Mo (space group Im-3m), H_i–P_Mo defect pair, 108 atoms in the defect-free supercell | RPBE on rescaled r2SCAN geometries (remark: not checked against measurements) | Eb of the most stable configuration found (Eb > 0 for attraction): 0.063 eV
LaNiO3(001)/Pca2_1-HfO2(001)/LaNiO3(001) heterostructure in short circuit with NiO2 electrode termination at both interfaces, 8 cation planes, Pm-3m perovskite LaNiO3 strained to fit the film, abrupt monodomain, fluorite (cubic) polarization reference | r2SCAN+rVV10 (remark: not checked against measurements; the electrode is strained by up to 6.6%; an electrode reconstructed; sensitive to spin; a band edge is near the Fermi level in r2SCAN+rVV10, so carriers may spill into the film) | electric displacement D at the film center: 52.7 μC/cm2
(001)-oriented CuCl2 surface, reaction Cu* + 2 Cl* + H(Me2amd)(g) → Cu vacancy + CuCl(Me2amd)(g) + HCl(g) (Me2amd = N,N'-dimethylacetamidinate) at a top Cu atom (originally bonded to 4 Cl), 1.67 nm² surface cell | r2SCAN+rVV10 (remark: this method missed its lab check on which materials etch; a lower magnetic state may exist) | overall ΔE per removed atom: 3.49 eV
(100) germanium with a 2×1 dimer reconstruction and every dimer atom singly H-terminated, etch step (*Ge)2(*GeH)GeCl + HCl(g) → (*Ge)2GeCl2 + *GeH2 (HCl breaking the Ge-Ge dimer bond), 1.28 nm² surface cell | transition-state theory on RPBE//r2SCAN+rVV10 (remark: r2SCAN+rVV10 missed its lab check on barriers) | log10(r/s⁻¹) for barrier crossing per vacant site from the gas at 1 Torr and 25 °C: -24.6 | log10(r/s⁻¹) for barrier crossing per vacant site from the gas at 1 Torr and 250 °C: -12.7 | log10(r/s⁻¹) for barrier crossing per vacant site from the gas at 1 Torr and 600 °C: -6.2